Computed values

According to B3PW91, Ca6SnPbNF (space group No. 216) has a mixing energy relative to Ca6Pb2NF and Ca6Sn2NF in the Fm-3m structure of 0.288 meV atom⁻¹.